Within PW6B95-D3(BJ)//ωB97X-D3(BJ), the gas-phase protolytic release of cyclopentadiene from CpRh(butadiene) by HBr, leaving Rh(CH2CHCHCH2)Br (remark: the same calculation in ωB97M-V missed its lab check on transition metals' reaction enthalpies) is found to have a ΔHr(T = 298 K) of 76.8 kJ/mol. Within harmonic transition-state theory on rev-vdW-DF2, the decomposition of surface-bound CO2 to surface-bound CO and O on Al-terminated RuAl(100) bearing a CO precoverage of 11.2 per nm² (in-plane cell area 1.07 nm²) (remark: this method missed its lab check on clean surfaces' barriers; the layer rearranges into a higher form than its reference, and a lower one may exist) is found to have a lg(k_rev/s⁻¹) at 300 °C, site-normalised, unit coverages of 8.9 and a log10 of the reactive sticking probability at 300 °C, assuming no blocking by the layer of -10.2. Within r2SCAN, a Ga atom (bonded to 4 O; 2.68 Å from the defect) at interstitial H (charge +1; as a hydroxyl; nearest metals Ga at 2.5 Å, Ga at 2.5 Å, Ga at 2.7 Å, Ga at 2.9 Å and Ga at 3.1 Å) in amorphous Ga2O3 (a-Ga2O3) (remark: not checked against measurements; a learned potential made the glass; without the cell's charged background, about 0.2 eV higher per unit of positive charge; with the core hole its sign may differ) is found to have an initial-state Ga 1s core-level binding energy shift relative to the Ga average in the defect-free film of -0.05 eV and an initial-state Ga 1s core-level shift (CLS) from the same atom's binding energy in the pristine structure of 0.12 eV. An O atom (bonded to 1 In and 2 Ga; 3.63 Å from the defect) at an O vacancy holding two H (charge 0; as two H on metals; the missing O was bonded to 1 In, 1 Ga and 1 Zn; nearest metals Zn at 1.8 Å, Ga at 2.1 Å, In at 2.6 Å, Ga at 3.1 Å and Ga at 3.2 Å) in amorphous In-Ga-Zn oxide (In:Ga:Zn = 1:2:1) was studied in LAK on r2SCAN geometries (remark: such values missed their lab check; a learned potential made the glass), where its ¹⁷O QCC (C_Q) equals -3.14 MHz. diffusion of the N self-interstitial along the Σ5 (001) twist grain boundary in rock-salt TiN was studied in r2SCAN (remark: not checked against measurements), where its barrier height for diffusive migration along [310] equals 1.78 eV, its barrier height for diffusive migration along [-130] equals 1.78 eV, its minimum migration barrier over directions, relative to the bulk value equals 1.15 eV and its migration barrier in the easiest direction minus the bulk's, plus the segregation energy equals -4.57 eV. a free-standing (001) slab of monoclinic (P21/c) Hf0.5Zr0.5O2 with 6 cation layers (Hf and Zr in alternate planes, 2×1 cell, bare, doped with 1 La for Hf and 1 F for O per 53 Å² cell, dopants in the outermost cation layer at the face with the lower vacuum level before doping) was studied in LDA on r2SCAN+rVV10 geometries (remark: the same calculation in r2SCAN+rVV10 missed its lab check), where its segregation energy, E(La at site) − E(La at slab centre) equals -2.176 eV per La. Within HSE06 + one-dimensional multiphonon theory, Ag replacing In in zinc-blende InP (μ_tot(q = 0) = 2 μB, μ_tot(q = -1) = 1 μB) (remark: from an extrapolated curve; other routes probably dominate; such values missed their lab check badly, and real capture can be far faster) is found to have a hole capture cross section by direct multiphonon emission at 300 K for the defect in charge state -1 of 5.6e-15 cm², a hole capture cross section by direct multiphonon emission at 150 K for the defect in charge state -1 of 1.8e-15 cm², a hole capture cross section by direct multiphonon emission at 450 K for the defect in charge state -1 of 1.1e-14 cm², a direct multiphonon rate coefficient for hole capture at T = 300 K into the defect with initial charge q = -1 of 8e-08 cm³/s and a local Arrhenius activation energy of the cross-section for capturing a hole at charge -1, near 300 K of 0.05 eV. Within r2SCAN, Au replacing Si in zinc-blende Si0.5Ge0.5 [F-43m] (ordered alloy, charge state -1) (remark: such values missed their lab check; the ground state's spin is unsure; one k-point can split like atoms by about 0.3 eV; the frozen core may make Si's shifts 10 to 20% too large) is found to have an initial-state Si 2p core-level binding-energy shift relative to the perfect crystal, averaged over 2 atoms 3.8 Å from the defect center of -0.23 eV, a silicon 2p initial-state chemical shift in binding energy, referenced to the perfect lattice and averaged over the 4 atoms in the lower-valued of 2 distinct sets lying 3.9 Å from the centre of the defect of -0.34 eV, a Si 2p BE(defective) − BE(pristine), initial state only, 2-atom mean for the higher-valued of 2 kinds of site at 3.9 Å from the defect centre of -0.21 eV, a Si 2p binding energy shift relative to defect-free bulk in the initial-state approximation (single atom 4.0 Å from the defect centre) of -0.42 eV and an initial-state Si 2p core-level binding-energy shift relative to the perfect crystal, averaged over 3 atoms 4.1 Å from the defect center of -0.40 eV. Within r2SCAN on r2SCAN+rVV10 geometries, a Si atom (in SiH3; bonded to 3 H, and to 5 Cu of the surface) of the adsorbed product of the step SiH4 → SiH3* + H* on clean Cu(110) (adsorbed at a surface density of 0.93 × 10¹⁴ per cm²) (remark: the product may have lower forms) is found to have a Bader charge on Si in the ground state of 1.58 e, a Bader charge on Si in the core-hole state, including the charge of the hole of 0.57 e and a change in adsorbate Bader electron population from the ground state to the core-hole state (overestimates electron transfer) of 1.07. Tc on Ge's site in rutile GeO2 [P42/mnm] (charge -1, spin 1, about D2h symmetry, nucleus: Tc with 6 O at 2.00 to 2.01 Å, part of the defect and with the most spin) was studied in r2SCAN on HSE06 geometries (remark: transition-metal guests' couplings missed their lab check; the orbital term is left out, and may be large), where its isotropic hyperfine coupling constant a_iso of ⁹⁹Tc equals -398 MHz and its technetium-99 anisotropic hyperfine coupling b (A∥ = a + 2b) equals 64.8 MHz. An O atom (bonded to 3 In and 1 Ga; to 3 In without the defect; 3.04 Å from the defect) at an O vacancy with one H 4.3 Å away (charge +1; as H on metal; the missing O was bonded to 3 Ga and 1 Zn; the metals nearest to the vacant site are Ga at 2.1 Å, Zn at 2.2 Å, Ga at 2.4 Å, Ga at 2.5 Å and Ga at 3.1 Å) in low-density non-crystalline InGaZnO4 (mass density 5.53 g/cm³) was studied in r2SCAN (remark: not checked against measurements; a learned potential made the glass; the structure isn't a minimum in HSE06; without the cell's charged background, about 0.2 eV higher per unit of positive charge; with the core hole its sign may differ), where its initial-state O 1s core-level binding energy shift relative to the O average in the defect-free film equals 0.43 eV and its initial-state O 1s core-level shift (CLS) from the same atom's binding energy in the pristine structure equals 0.53 eV. Within r2SCAN+rVV10//rev-vdW-DF2, CH3CH2CH2 on the θ-CuAl2(101) surface terminated by Al and Cu (remark: the same calculation in rev-vdW-DF2 missed its lab check) is found to have a formation energy (reference species: CH4(g), H2(g)) of 1.58 eV. Within LAK with a full core hole on r2SCAN geometries, an O atom (neighbours Ga at 1.86 Å (which has 4 O), Ga at 1.89 Å (4 O), Zn at 1.96 Å (4 O); 3.16 Å from the defect) at an O vacancy (charge +2; the missing O was bonded to 2 Ga and 1 Zn; nearest metals Zn at 2.7 Å, Ga at 2.7 Å, Ga at 3.1 Å, Zn at 3.7 Å and Ga at 3.8 Å) in amorphous Ga-Zn oxide (Ga:Zn = 1:1) (1 eV broadening, energy scale calibrated to ZnO's measured peak) (remark: not checked against measurements; a learned potential made the glass) is found to have an O K-edge absorption cross section at the 1st of 4 peaks of 1.08 Mb, an O K-edge XANES peak height (absolute cross section, 2nd of 4 peaks) of 1.01 Mb, an O K-edge absorption cross section at the 3rd of 4 peaks of 0.46 Mb and an absolute height of the 4th of 4 oxygen K-edge XAS peaks of 0.41 Mb. The band of the bend of CH bonded to two C and Ru (mixed with the C-C stretch of CH bonded to two C and Ru; the 3rd highest in wavenumber of 5 such; 6 modes per cell) at the reacting site after the step RuCp2 → C10H9Ru* + H* (RuCp2 dissociates at a C-H bond of a ring) on Ru(0001) with a (2×2) O adlayer at quarter-monolayer coverage in hcp hollows (in-plane cell area of 1.0 nm²) was studied in rev-vdW-DF2 (remark: such values missed their lab check in r2SCAN+rVV10; the product may have lower forms), where its ω_harm (intensity-weighted mean) equals 990 cm-1. Within binary-encounter-Bethe (BEB) theory on G0W0 levels//ωB97X-D3(BJ), gaseous MoOCl(OEt) (name: chloro(ethoxo)oxomolybdenum) (remark: not checked against measurements) is found to have a total electron-impact ionization cross section at 70 eV of 17.1 Å², a total electron-impact ionization cross section at 100 eV of 16.9 Å², a total electron-impact ionization cross section at 200 eV of 13.7 Å², a total electron-impact ionization cross section at 500 eV of 8.22 Å² and a total electron-impact ionization cross section at 1000 eV of 5.02 Å². A surface Zn atom (bonded to 3 O, and to N of the adsorbate; level with the adsorbate-free surface's top heavy atom; one of 2 alike) beside the adsorbed product of the step Zr(NMe2)4 → Zr(NMe2)3* + NMe2* on bare wurtzite ZnO(10-10) surface (adsorbed at a surface density of 0.75 × 10¹⁴ per cm²) was studied in r2SCAN ΔSCF on r2SCAN+rVV10 geometries (remark: its lab check passed, but had no case like this; the product may have lower forms), where its XPS chemical shift of Zn 2p3/2 from the substrate component equals 0.54 eV, its ΔBE_initial(Zn 2p3/2) vs. substrate peak equals 0.63 eV and its final-state (screening) contribution to the Zn 2p3/2 binding energy shift from the substrate line equals -0.09 eV.